Simulation summary

r²SCAN gives a hole trapped by its own lattice distortion in monoclinic RbBS3 (space group P21/c) a trapping energy of 0.26 eV, a level above valence band of 0.89 eV, a distortion energy of 0.63 eV and a hopping barrier of 0.08 eV. r²SCAN gives a (0001) slab of hexagonal TaMnGe (tantalum manganese germanide) (space group P-62m) (Mn3Ge2 termination above Ta3Ge) a work function of 4.3 eV. r2SCAN+rVV10 gives monoclinic KHICl (space group Pm) a formation energy of -1.1 eV per atom. r²SCAN predicts that a v(Ba)^0 center in tetragonal Ba-Ag-Sn compound BaAg2Sn2 (space group I4/mmm) (Ba-rich growth conditions) has a formation energy of 4.0 eV. HSE06 predicts that a (010) slab of orthorhombic Bi2OS2 (space group Cmc21) (S termination above Bi, from the bulk band edges) has an electron affinity of 3.1 eV. r2SCAN with HSE06 band edges gives Mg on Al's site in Sr6Sc2Al4O15 (space group C2) (site 4c at 0.19 0.04 0.76, in the growth that favours it most) (remark: further charges may be stable) a formation energy with Fermi level in mid gap of -0.04 eV. r²SCAN predicts that the (111) surface of Ni3In (space group Pm-3m) (ending in Ni3In over Ni3In) has an outer atoms move out from slab middle (Ni) of -0.14 Å and an outer atoms move out from slab middle (In) of 0.25 Å. r²SCAN gives Ti5Si2C3 (space group R-3m) a nearest neighbours (Ti–C) of 2.09 Å and a nearest neighbours (Ti–Si) of 2.69 Å. r2SCAN with HSE06 band edges predicts that an In(Ga) center in orthorhombic Ba2InGaO5 (barium indium gallium oxide) (space group Imma) has a unpaired electrons (charge +1) of 1 and a unpaired electrons (charge 0) of 0.00. r2SCAN with HSE06 band edges predicts that a Bi(Lu) center in monoclinic LuBiO3 (lutetium bismuth oxide) (space group C2/c) (4c position, (x, y, z) = (0.25, 0.25, 0)) (remark: further charges may be stable) has a zero phonon line (electron capture at charge +2) of 2.24 eV, a relaxation energy (electron capture at charge +2) of 1.15 eV, a mean phonon energy (electron capture at charge +2) of 70 meV, a lower bound on the Huang Rhys factor (electron capture at charge +2) of 16.4, a classical barrier to nonradiative capture (electron capture at charge +2) of 0.26 eV and an emission peak if radiative (electron capture at charge +2) of 1.10 eV. r²SCAN gives a (100) slab of orthorhombic K2InCl5·H2O (space group Pnma) (2 H termination above O, Cl and 2 Cl) a surface energy of 0.2 J/m². r²SCAN predicts that the (10-10) surface of GdZnGa (space group P63/mmc) (ending in half a plane of Gd over ZnGa) has a tensile surface stress averaged over directions of 0.7 N/m.